* monoclinic Mg₂TiGeO₆ (C2/m), 1 + 1 superlattice: SevenNet-0 (machine-learned potential) elastic Debye temperature 538.3 K
* monoclinic CuRu₄ (C2/m): PET-OMAD-S (machine-learned potential) elastic Debye temperature 467.5 K
* orthorhombic Ba₂Au₂In (Immm): PET-MAD-S 1.6 (machine-learned potential) elastic Debye temperature 147.0 K
* tetragonal MnCo₃Al₂Ga₂ (P4mm), 2 + 2 superlattice: PET-OMat-S (machine-learned potential) elastic Debye temperature 462.3 K